Formula & System & Theory & Remark & Result \\
\hline
amorphous mixed oxide of indium, gallium and zinc in the atomic proportions 2:3:1 & O atom (bonded to 3 In and 1 Ga at 1.98 to 2.28 Å), non-defective cell, melt-quench realization 8 & r2SCAN with semicore states & such values missed their lab check; a learned potential made the glass & ¹⁷O quadrupole coupling constant (C_Q) -2.57 MHz \\
amorphous indium-gallium oxide (1:5 In:Ga) & O atom (bonded to 3 Ga; 2.26 Å from the defect) at interstitial H (charge -1; as a hydroxyl; nearest metals Ga at 2.2 Å, Ga at 2.3 Å, Ga at 2.3 Å, Ga at 2.6 Å and Ga at 2.7 Å) & HSE06 on r2SCAN geometries & such values missed their lab check; a learned potential made the glass; metals trap two of the electrons, and in HSE06 such forms are almost never as stable as charge +1; includes a lasting rearrangement of the glass & ¹⁷O quadrupole coupling constant (C_Q) 5.28 MHz \\
oxygen vacancy in 1:3:6 amorphous In-Ga-Zn oxide (In:Ga:Zn cation ratio) & average over sites & DD-PBE0 + transition-state theory with r2SCAN prefactors & a learned potential made the glass; not checked against measurements & log10(k/s⁻¹) for the lowest-barrier vacancy jump at 100 °C, q = +2 2.6; log10(k/s⁻¹) for the lowest-barrier vacancy jump at 250 °C, q = +2 5.6 \\
the aqueous oxidation of the Si-H bond of SiH2(OH)-H by peracetic acid & 3 further explicit waters, etchant at 1 mol/L, multistep oxidation & DLPNO-CCSD(T)/CBS//B3LYP-D4 plus ωB97M-V/SMD solvation & this method missed its lab check & Gibbs free energy barrier at 25 °C (largest rise from the reactants or any preceding minimum) 93.0 kJ/mol; decadic logarithm of the Eyring–Polanyi rate per bond in s⁻¹ at 25 °C with etchant at 1 mol dm⁻³ -3.5 \\
amorphous In-Ga-Zn oxide (In:Ga:Zn = 4:1:1) & In atom (bonded to 6 O at 2.08 to 2.29 Å), defect-free, quenched sample 5 & LAK on r2SCAN geometries & such values missed their lab check, which had only other elements; a learned potential made the glass & C_Q(¹¹⁵In) -121 MHz \\
N vacancy with 2 H atoms added near the interface between Al2SiO5 and GaN(0001) & in the GaN, 1.5 Å away from interface 1 with Al2SiO5, gallium face (0001) & DFT-r2SCAN & one site in one model; the defect moves or rebonds away from this site; includes a wider rearrangement of the stack; the passivant doesn't stay bonded at the defect; an unsure charge correction; not checked against measurements & binding energy (positive if bound) relative to 2 separate atoms of interstitial H 5.1 Å into the GaN (Fermi level at the VBM of GaN) 0.51 eV \\
w-AlN & (S_N–Ti_Al) defect complex, charge +1, spin 1/2, about Cs symmetry, nucleus: Al with 4 N at 1.86 to 1.91 Å, 3.26 Å from the atom with the most spin, mean of 2 alike & DFT-HSE06 & - & ²⁷Al quadrupolar coupling constant 2.66 MHz; EFG asymmetry (Vxx − Vyy)/Vzz 0.55; N↑ − N↓ in the atom's Voronoi cell 0.003 electrons; atomic s spin population ρs (PAW sphere) 0.001 electrons; integrated p spin density inside the atomic PAW sphere 0.001 electrons; d contribution to the site's PAW-sphere spin magnetisation 0.001 electrons \\
otherwise H-passivated Si(001)-(2×1) surface & band of the wag of GeH2 bonded to two Ge (one mode per cell) at the reacting site after the step Ge2H6(g) → Ge2H5* + H* (at the two atoms of one dimer (bare Ge and bare Ge)), in-plane cell area of 2.4 nm² & DFT-PBEsol & the product may have lower forms & vibrational frequency in the harmonic approximation 577 cm⁻¹ \\